GdCoSi in P4/nmm | r2SCAN meta-GGA | rms vibrational amplitude of gadolinium in the c direction at 298 K: 0.079 angstrom | Gd RMS displacement ⊥ c at 298 K: 0.072 angstrom | rms vibrational amplitude of cobalt in the c direction at 298 K: 0.076 angstrom | Co RMS displacement ⊥ c at 298 K: 0.062 angstrom | rms vibrational amplitude of silicon in the c direction at 298 K: 0.087 angstrom | Si RMS displacement ⊥ c at 298 K: 0.068 angstrom
monoclinic Sc4GeTe4 in No. 12 | r2SCAN+rVV10 | root-mean-square displacement of scandium atoms along a at 298 K: 0.091 angstrom | RMS atomic displacement (Sc, b axis, 298 K): 0.090 angstrom | rms vibrational amplitude of scandium in the c direction at 298 K: 0.092 angstrom | root-mean-square displacement of germanium atoms along a at 298 K: 0.081 angstrom | RMS atomic displacement (Ge, b axis, 298 K): 0.078 angstrom | rms vibrational amplitude of germanium in the c direction at 298 K: 0.081 angstrom
monoclinic sodium orthoniobate (Na3NbO4) in No. 12 | r2SCAN meta-GGA | root-mean-square displacement of sodium atoms along a at 298 K: 0.124 angstrom | RMS atomic displacement (Na, b axis, 298 K): 0.108 angstrom | rms vibrational amplitude of sodium in the c direction at 298 K: 0.123 angstrom | root-mean-square displacement of niobium atoms along a at 298 K: 0.063 angstrom | RMS atomic displacement (Nb, b axis, 298 K): 0.067 angstrom | rms vibrational amplitude of niobium in the c direction at 298 K: 0.075 angstrom
CsBiZnTe3 in Cmcm | r2SCAN+rVV10 | root-mean-square displacement of zinc atoms along a at 298 K: 0.129 angstrom | RMS atomic displacement (Zn, b axis, 298 K): 0.144 angstrom | rms vibrational amplitude of zinc in the c direction at 298 K: 0.118 angstrom | root-mean-square displacement of tellurium atoms along a at 298 K: 0.114 angstrom | RMS atomic displacement (Te, b axis, 298 K): 0.124 angstrom | rms vibrational amplitude of tellurium in the c direction at 298 K: 0.117 angstrom
rhombohedral KSmS2 in No. 166 | r2SCAN+rVV10 | rms vibrational amplitude of potassium in the c direction at 298 K: 0.109 angstrom | K RMS displacement ⊥ c at 298 K: 0.125 angstrom | rms vibrational amplitude of samarium in the c direction at 298 K: 0.097 angstrom | Sm RMS displacement ⊥ c at 298 K: 0.081 angstrom | rms vibrational amplitude of sulfur in the c direction at 298 K: 0.095 angstrom | S RMS displacement ⊥ c at 298 K: 0.091 angstrom
tetragonal HfTaVO6 in No. 102 | r2SCAN+U | rms vibrational amplitude of oxygen in the c direction at 298 K: 0.072 angstrom | O RMS displacement ⊥ c at 298 K: 0.078 angstrom
triclinic YFeW2O8 in No. 2 | r2SCAN+U | root-mean-square displacement of yttrium atoms along a at 298 K: 0.078 angstrom | RMS atomic displacement (Y, b axis, 298 K): 0.076 angstrom | rms vibrational amplitude of yttrium in the c direction at 298 K: 0.066 angstrom | root-mean-square displacement of iron atoms along a at 298 K: 0.079 angstrom | RMS atomic displacement (Fe, b axis, 298 K): 0.107 angstrom | rms vibrational amplitude of iron in the c direction at 298 K: 0.103 angstrom
triclinic YMnGeO5 in No. 2 | r2SCAN+U | root-mean-square displacement of germanium atoms along a at 298 K: 0.067 angstrom | RMS atomic displacement (Ge, b axis, 298 K): 0.061 angstrom | rms vibrational amplitude of germanium in the c direction at 298 K: 0.061 angstrom | root-mean-square displacement of oxygen atoms along a at 298 K: 0.085 angstrom | RMS atomic displacement (O, b axis, 298 K): 0.085 angstrom | rms vibrational amplitude of oxygen in the c direction at 298 K: 0.084 angstrom
monoclinic Na2Cd3Br8 in No. 12 | r2SCAN+rVV10 | root-mean-square displacement of sodium atoms along a at 298 K: 0.185 angstrom | RMS atomic displacement (Na, b axis, 298 K): 0.169 angstrom | rms vibrational amplitude of sodium in the c direction at 298 K: 0.206 angstrom | root-mean-square displacement of cadmium atoms along a at 298 K: 0.180 angstrom | RMS atomic displacement (Cd, b axis, 298 K): 0.154 angstrom | rms vibrational amplitude of cadmium in the c direction at 298 K: 0.150 angstrom
rhombohedral HfNb3O6 in No. 148 | r2SCAN meta-GGA | rms vibrational amplitude of hafnium in the c direction at 298 K: 0.056 angstrom | Hf RMS displacement ⊥ c at 298 K: 0.056 angstrom | rms vibrational amplitude of niobium in the c direction at 298 K: 0.052 angstrom | Nb RMS displacement ⊥ c at 298 K: 0.055 angstrom | rms vibrational amplitude of oxygen in the c direction at 298 K: 0.074 angstrom | O RMS displacement ⊥ c at 298 K: 0.074 angstrom
tetragonal Sr2MnTiO6 in No. 123 | r2SCAN+U | rms vibrational amplitude of oxygen in the c direction at 298 K: 0.084 angstrom | O RMS displacement ⊥ c at 298 K: 0.084 angstrom
rhombohedral Ba6Sc2W3O18 in No. 166 | r2SCAN meta-GGA | rms vibrational amplitude of oxygen in the c direction at 298 K: 0.085 angstrom | O RMS displacement ⊥ c at 298 K: 0.087 angstrom